First-principles data

formula; symmetry; functional; result
BiMn(BO3)2; P-1; r²SCAN+U shifted to the HSE06 gap; "refractive index n at 63° from [010] (λ = 589 nm) 2.00; refractive index at 589 nm at 30° to the c axis 2.19; refractive index n at 27° from [010] (λ = 589 nm) 2.27"
MnFeCl4; C2/m; r²SCAN+U+rVV10 shifted to the HSE06 gap; "n(589 nm, E ⊥ ab) 1.85; refractive index n along [100] at λ = 589 nm 1.91; refractive index n_b at 589 nm 1.92"